Calculated properties

crystal, space group, case, method, remark, result
NbIrCo2, P4/mmm, -, GGA-PBEsol, -, lattice parameter along the a axis 3.721 angstrom; cell parameter along the c axis 3.661 angstrom
Ba4PBiO, I4mm, -, r²SCAN, -, lattice parameter along the a axis 5.179 angstrom; cell parameter along the c axis 18.37 angstrom; density ρ 5.426 g cm⁻³; mean nearest-neighbour distance 2.904 angstrom; minimum distance between any two atoms 2.535 angstrom
Zr2Sn, I4/mcm, -, r²SCAN, -, lattice parameter along the a axis 6.939 angstrom; cell parameter along the c axis 5.709 angstrom; density ρ 7.276 g cm⁻³; mean nearest-neighbour distance 2.910 angstrom; minimum distance between any two atoms 2.855 angstrom
Pt4InP, P4/mmm, -, r²SCAN, -, lattice parameter along the a axis 3.889 angstrom; cell parameter along the c axis 6.932 angstrom
Mg2Pt3Si, R-3m, -, r²SCAN, -, lattice parameter along the a axis 5.430 angstrom; cell parameter along the c axis 11.29 angstrom
ordered In0.625Al0.375P0.375As0.625, Pm, "Te_As (site 5 of 5), 1 out of 10", r²SCAN, -, lattice parameter along the a axis 7.259 angstrom; unit-cell edge length b 4.170 angstrom; cell parameter along the c axis 13.65 angstrom; average distance from the impurity site to the 4 nearest atoms 2.798 angstrom; ΔV_atom/V_atom 2.435 %
Nb3Al2C, P4_132, "Se_C, 1 out of 4", r²SCAN, -, lattice parameter along the a axis 7.221 angstrom; average distance from the impurity site to the 6 nearest atoms 2.484 angstrom; ΔV_atom/V_atom 5.426 %
MgSnP2O8, C2/m, "Pb_Sn, 1 out of 4", r²SCAN, -, lattice parameter along the a axis 7.944 angstrom; unit-cell edge length b 5.282 angstrom; cell parameter along the c axis 6.587 angstrom; average distance from the impurity site to the 6 nearest atoms 2.164 angstrom; ΔV_atom/V_atom 1.118 %
Sr2RhPt3Si4, P-4m2, -, r²SCAN, -, lattice parameter along the a axis 4.220 angstrom; cell parameter along the c axis 10.12 angstrom
Y3AlN, Pm-3m, "Ga_Al, 1 out of 7", r²SCAN, -, lattice parameter along the a axis 4.764 angstrom; average distance from the impurity site to the 12 nearest atoms 3.364 angstrom; ΔV_atom/V_atom -0.281 %
Fe4CoPt3, C2/m, "Ag_Pt (next to 4 Co and 8 Fe), 1 out of 12", r²SCAN, "doubtful: the cells may differ in a second way, such as a distortion that only some of them made, so their differences needn't come from the stated change", lattice parameter along the a axis 5.492 angstrom; unit-cell edge length b 5.500 angstrom; cell parameter along the c axis 7.615 angstrom; average distance from the impurity site to the 12 nearest atoms 2.673 angstrom; ΔV_atom/V_atom 0.368 %
Mo2Sb3, C2/m, -, r²SCAN, -, "lattice parameter along the a axis 14.53 angstrom; unit-cell edge length b 3.414 angstrom; cell parameter along the c axis 10.45 angstrom; density ρ 8.707 g cm⁻³; mean nearest-neighbour distance 2.717 angstrom; ∠(a, c) of the conventional cell 124.9 deg"